{"compound": "ordered AlSb0.75As0.25", "space_group": "P-43m, cubic", "system": "interstitial Si atom (Si_{i}), an ordered alloy, with the pure elements as reservoirs", "method": "HSE06", "remark": "a lower state may be missing; not checked against measurements", "formation energy with the Fermi level at midgap [eV]": 2.66, "energetically most favorable charge state, Fermi level halfway between VBM and CBM [e]": 2, "ΔE_f(q = +2) with the Fermi energy at the VBM [eV]": 1.24, "ΔE_f(q = 0) with the Fermi energy at the VBM [eV]": 3.26, "ΔE_f(q = -2) with the Fermi energy at the VBM [eV]": 6.03}
{"compound": "ordered In0.75Al0.25As", "space_group": "P-43m", "system": "In-site Er, ordered compound, μi set to the pure elements", "method": "HSE06", "remark": "the guest's 4f shell is frozen; not checked against measurements", "formation energy with the Fermi level at midgap [eV]": -1.14, "energetically most favorable charge state, Fermi level halfway between VBM and CBM [e]": 0.00, "ΔE_f(q = 0) with the Fermi energy at the VBM [eV]": -1.14}
{"compound": "wurtzite zinc(II) oxide", "system": "substitutional Ru impurity at the Zn site (RuZn), with the pure elements as reservoirs", "method": "r2SCAN with HSE06 band edges", "remark": "not checked against measurements", "formation energy with the Fermi level at midgap [eV]": 2.93, "energetically most favorable charge state, Fermi level halfway between VBM and CBM [e]": 2}
{"compound": "tetragonal lead titanium oxide", "system": "substitutional vanadium impurity at the Pb site, with the pure elements as reservoirs", "method": "HSE06", "remark": "a hybrid suits this metal reservoir poorly; not checked against measurements", "formation energy with the Fermi level at midgap [eV]": -2.53, "energetically most favorable charge state, Fermi level halfway between VBM and CBM [e]": 1, "ΔE_f(q = +3) with the Fermi energy at the VBM [eV]": -6.30, "ΔE_f(q = +1) with the Fermi energy at the VBM [eV]": -4.09, "ΔE_f(q = 0) with the Fermi energy at the VBM [eV]": -1.65, "ΔE_f(q = -1) with the Fermi energy at the VBM [eV]": 1.26}
{"compound": "zirconium orthosilicate (ZrSiO4)", "space_group": "I4_1/amd, tetragonal", "system": "substitutional Cd impurity at the Si site (CdSi), with the pure elements as reservoirs", "method": "r2SCAN with HSE06 band edges", "remark": "not converged with the cell's size; not checked against measurements", "formation energy with the Fermi level at midgap [eV]": 8.98, "energetically most favorable charge state, Fermi level halfway between VBM and CBM [e]": -2}
{"compound": "zinc-blende CdTe", "space_group": "F-43m", "system": "interstitial Ag, with the pure elements as reservoirs", "method": "r2SCAN+rVV10 with HSE06 band edges", "remark": "a lower state may be missing; not checked against measurements", "formation energy with the Fermi level at midgap [eV]": 0.69, "energetically most favorable charge state, Fermi level halfway between VBM and CBM [e]": 1}
{"compound": "GaAl3P4", "space_group": "P-43m", "system": "Te on P's site, an ordered alloy, with the pure elements as reservoirs", "method": "rev-vdW-DF2 with HSE06 band edges", "remark": "not checked against measurements", "formation energy with the Fermi level at midgap [eV]": 0.80, "energetically most favorable charge state, Fermi level halfway between VBM and CBM [e]": 1}
{"compound": "ordered Mg0.25Zn0.75Se", "space_group": "P-43m, cubic", "system": "substitutional S impurity at the Se site (SSe), an ordered alloy, with the pure elements as reservoirs", "method": "r2SCAN with HSE06 band edges", "remark": "not checked against measurements", "formation energy with the Fermi level at midgap [eV]": -0.23, "energetically most favorable charge state, Fermi level halfway between VBM and CBM [e]": 0.00}